DFT results

Task: estimate the GGA-PBE result for FeAgGe4 (I4/mcm).
Answer: a-axis lattice constant 6.048 Å and c 11.02 Å